{"formula": "RhSi", "sg": "Pnma", "case": "Mn migration by the interstitial mechanism, axes b < a < c", "xc": "r²SCAN", "Bader charge on Mn at the saddle point [e]": 0.77, "local magnetic moment on Mn in the transition state [Bohr magnetons]": 3.78, "saddle-point relaxation volume [Å³]": 18.2, "nearest manganese-silicon distance at the transition state [Å]": 2.36, "nearest manganese-rhodium distance at the transition state [Å]": 2.41}